Computed values

At the DFT-PBEsol level, CaNiCuP₂ (I-4m2) shows a ρ_ph(300 K) along the most conductive axis of 10.48 μΩ cm, a resistivity anisotropy ρ_max/ρ_min of 1.27, a phonon-limited electrical resistivity at 77 K from the Ziman formula of 1.52 μΩ cm, a temperature coefficient of the phonon-limited resistivity at 300 K of 0.39 % per K, an electron momentum relaxation time at 300 K (Drude model) of 21.6 fs and a PBEsol plasma energy of 4.31 eV.

At the DFT-PBEsol level, PtIn (P6/mmm) shows a ρ_ph(300 K) along the most conductive axis of 2.80 μΩ cm, a resistivity anisotropy ρ_max/ρ_min of 14.15, a phonon-limited electrical resistivity at 77 K from the Ziman formula of 1.47 μΩ cm, a temperature coefficient of the phonon-limited resistivity at 300 K of 0.35 % per K, an electron momentum relaxation time at 300 K (Drude model) of 21.3 fs and a PBEsol plasma energy of 5.59 eV.